Simulation summary

Within PBEsol, La4P3N in Pm-3m (remark: doubtful: it includes the strain energy of another functional's geometry) is found to have an energy of mixing from LaN and LaP in the Fm-3m structure of 186.1 meV/atom.